| crystal | symmetry | method | result |
|---|---|---|---|
| Y2Si | C2/m | DFT (r2SCAN) | C11 90.7 GPa; C12 40.4 GPa; C13 33.4 GPa; C22 114 GPa; C23 41.6 GPa; C33 133 GPa |
| C9H12N6OS | P-1 | r²SCAN+rVV10 | distance between the nearest hydrogen and nitrogen atoms 1.01 Å; distance between the nearest carbon and hydrogen atoms 1.08 Å; distance between the nearest carbon and oxygen atoms 1.26 Å; distance between the nearest carbon and nitrogen atoms 1.29 Å; distance between the nearest carbon and sulfur atoms 1.78 Å |
| Ti2VAl | Fm-3m | DFT (r2SCAN) | per-atom electron population of the occupied Ti(3d) states 3.0; centroid of the occupied Ti 3d PDOS (EF = 0) -1.56 eV; per-atom electron population of the occupied V(3d) states 3.8; centroid of the occupied V 3d PDOS (EF = 0) -1.75 eV; per-atom electron population of the occupied Al(3p) states 2.7; centroid of the occupied Al 3p PDOS (EF = 0) -2.60 eV |
| K3Pb2NpTe6 | C2/m | r²SCAN+rVV10 | C46 9.8 GPa |